Calculations on the initial uptake of Mo(CO)6 with no inhibitor on clean Mo(110) surface versus an a-Ta$_{2}$O$_{5}$ surface with 4.7 OH groups per nm² (gas-phase precursor at a pressure of 10 Pa) with transition-state theory on rev-vdW-DF2//r2SCAN+rVV10 (no better than guessing on published processes) (remark: this method missed its lab check on sticking probabilities; first steps on ideal surfaces, not a film's selectivity; one patch of a glass that a learned potential made; the slab has a lower form; this approach missed its lab check on selectivity; uptake on Mo(110) may be too high) yield a log10 of the relative uptake rate on Mo(110) versus Ta$_{2}$O$_{5}$ at 150 °C of 13.2, a log10 of the relative uptake rate on Mo(110) versus Ta$_{2}$O$_{5}$ at 250 °C of 11.5 and a log10 of the relative uptake rate on Mo(110) versus Ta$_{2}$O$_{5}$ at 350 °C of 10.3.